| Formula | Space group | Theory | Energy of formation [eV/atom] |
|---|---|---|---|
| ReAlSi | I4mm | r2SCAN meta-GGA | -0.51 |